DFT results

Formula & Symmetry & System & Functional & Remark & Result \\
\hline
A-type lanthanum oxide & - & vacancy–zirconium defect pair (Va$_\text{O}$–Zr$_\text{La}$), charge -2, spin 3/2, on the O site with 4 La at a mean 2.39 Å, about C3v symmetry, nucleus: La with 6 O at 2.39 to 2.99 Å, with the most spin, mean of 3 alike & HSE06 & - & integrated spin magnetization in the atom's Voronoi volume 0.453 electrons; s-orbital spin population in the atom's PAW sphere 0.006 electrons; net p-electron spin within the atom's projector augmented-wave sphere 0.020 electrons; d contribution to the site's PAW-sphere spin magnetisation 0.163 electrons; f-projected spin magnetization within the atom's PAW sphere 0.023 electrons \\
Ru2Al3 & I4/mmm & Pd on Ru's site & optB86b-vdW on r2SCAN geometries & not checked against measurements & dissolution energy of Pd with elemental bulk Pd and Ru as reference states -0.39 eV \\
germanium & - & sulfur–carbon defect pair (S$_\text{Ge}$–C$_\text{Ge}$), at the measured lattice, charge +1, spin 1/2, about C3v symmetry, nucleus: Ge with 4 Ge at 2.45 Å, 5.76 Å from the atom with the most spin, mean of 3 alike & PBEsol on HSE06 geometries & - & integrated spin magnetization in the atom's Voronoi volume 0.013 electrons \\
bare Mo(110) & - & band of the symmetric C-H stretch of CH3 bonded to Si (one mode per cell) at the reacting site before the step F* + SiMe3* → SiMe3F (earlier: SiMe3F dissociates at its bond to F), 1.1 nm² cell & rev-vdW-DF2 & - & mean length of the bonds involved in the stretch 1.104 Å \\
gas-phase abstraction from AlF$_{3}$ by GeH$_{3}$ to form AlF$_{2}$ and GeH$_{3}$F & - & - & ωB97X-D3(BJ) & - & entropy of reaction at 298 K and 1 bar 10.1 J/(mol K); change in zero-point energy on reaction 5.0 kJ/mol \\
purple plague & Fm$\bar{3}$m, No. 225 & unsupported (110) film with a thickness of 2.97 nm, made, 14 atomic layers thick, [001] transport direction, T = 300 K & PBEsol + non-self-consistent spin-orbit coupling on rescaled r2SCAN geometries & not checked against measurements & ballistic conductance per width G/W at -0.2 eV relative to the Fermi level 20.4 G₀/nm; ballistic conductance per width G/W at -0.1 eV relative to the Fermi level 20.0 G₀/nm; ballistic conductance per width G/W at +0.1 eV relative to the Fermi level 16.5 G₀/nm; ballistic conductance per width G/W at +0.2 eV relative to the Fermi level 17.6 G₀/nm \\
a single Co adatom on Cu(111) with Ru in a quarter of its top layer & - & - & r2SCAN+rVV10 & not checked against measurements; the slab's magnetism may be an artefact; the added element's arrangement is assumed & lowest hopping diffusion barrier 0.323 eV \\
nonpolar orthorhombic Pbcn polymorph of Hf$_{0.5}$Zr$_{0.5}$O$_{2}$ at cation fractions of 12.5% Al and 6.25% Mo & - & 0 GPa, Hf$_{13}$Zr$_{13}$Al$_{4}$Mo$_{2}$O$_{64}$ quasirandom supercell, single configuration & PBEsol & not checked against measurements & minimum pseudocubic lattice parameter 4.880 Å; intermediate pseudocubic lattice parameter 5.120 Å; largest pseudocubic lattice parameter 5.621 Å \\
monoclinic hafnium oxide & P2$_{1}$/c, No. 14 & hydrogen–tungsten defect pair (H$_\text{i}$–W$_\text{Hf}$), net magnetization 1 μB (q = +2), 2 μB (q = +1), metastable geometry for q = +1 & HSE06 & the pair isn't bound at some charges; such values missed their lab check & spectral width of the emission at T = 0 K (e⁻ capture, initial q = +2) 0.56 eV \\
hafnium silicate & I4$_{1}$/amd, No. 141 & bromine interstitial defect (Br$_\text{i}$), ground-state configuration along the migration path & r²SCAN & a rival form or path lies close; not checked against measurements & ΔV$_{rel}$ (q = +1, E$_{F}$ = E$_{V}$) 14.8 Å^3; relaxation volume of the defect with charge +1, electron chemical potential at the CBM 18.8 Å^3 \\
P on Si's site with added H near the interface of HfO2/SiO2 on Si(001) & - & 7.2 Å beneath the top (001) surface of Si in contact with SiO$_{2}$, interface 1 & HSE06 & one site in one model; the passivant doesn't stay bonded at the defect; not checked against measurements & H binding energy for a Fermi level at the top of the Si valence band, measured from interstitial H lying 6.5 Å into the Si (positive means bound) -0.33 eV; energy gained on trapping H from an interstitial site 6.5 Å deep in the Si with E$_{F}$ at Si midgap 0.20 eV; BE vs. interstitial H at depth 6.5 Å in Si (E$_{F}$ at Si CB edge, positive = bound) 0.65 eV \\
splitting of SiCl$_{2}$N(CH$_{3}$)$_{2}$* into N(CH$_{3}$)$_{2}$* and SiCl$_{2}$* on the (010) face of NiSi terminated by nickel and silicon (b the shortest axis, c the longest) & - & - & rev-vdW-DF2 & - & N-Si bond length in the transition state (breaking bond) 2.36 Å; abs(ν$_{imag}$) at the TS, rigid slab 155 cm⁻¹; q$_{Bader}$(ads) at the TS -0.66 e; zero-point energy contribution to the forward activation barrier -0.04 eV \\